| Crystal | Case | Functional | Remark | Result |
|---|---|---|---|---|
| gaseous ReBr3 | name: rhenium tribromide | ωB97M-V without VV10//ωB97X-D3(BJ) | - | dipole moment 0.74 D |
| dissociative electron ionisation of isolated HfCl(OH)₂ (products: HfCl(OH), OH⁺, 2 e⁻) | - | CCSD(T)//ωB97X-D3(BJ) | not checked against measurements; the spin-orbit correction may lower a closed shell slightly too much | thermochemical threshold energy at 0 K 18.38 eV |